{"compound": "reaction Mo(N(CH3)2)4* → Mo(N(CH3)2)3* + N(CH3)2* on Si-terminated tetragonal MoSi2(112) precovered with 1.2 N(CH3)2 per nm²", "system": "lateral cell area: 1.65 nm²", "method": "rev-vdW-DF2", "remark": "the saddle has no imaginary mode on a rigid slab; the barrier may be too low, as DFT didn't follow the whole path", "TS Mo···N distance (bond cleavage) [angstrom]": 2.96, "net Bader charge of the adsorbate at the transition state [e]": -0.77, "zero-point vibrational energy correction to the forward reaction barrier [eV]": -0.02}
{"compound": "Mo((CH3)3CN)2Cl2* → Mo((CH3)3CN)Cl2* + (CH3)3CN* over Mo(110) at 11.4 preadsorbed Si per nm²", "system": "lateral cell area: 1.75 nm²", "method": "rev-vdW-DF2", "remark": "the barrier may be too high, as the path starts above the reactants' lowest state; the surface itself rearranges", "TS Mo···N distance (bond cleavage) [angstrom]": 2.90, "transition-state imaginary-mode wavenumber with immobile slab atoms, sign dropped [1/cm]": 60, "net Bader charge of the adsorbate at the transition state [e]": -2.46, "zero-point vibrational energy correction to the forward reaction barrier [eV]": -0.02}